Formula & Space group & System & Method & Remark & Zr-91 spin-dipolar hyperfine constant A$_{dip}$ (A∥ = A$_{iso}$ + 2A_dip) [MHz] \\
\hline
monoclinic zirconium(IV) oxide & P2$_1$/c & nearest-neighbor Sc$_{Zr}$–H$_{i}$ pair, charge -1, spin 1/2, about C1 symmetry, nucleus: Zr with 7 O at 2.13 to 2.26 Å, with the most spin & PBEsol on HSE06 geometries & hardly checked against measurements for such a metal; this charge is never the stable one; the orbital term is left out, and may be large; the isotropic part lacks core polarization & -8.25 \\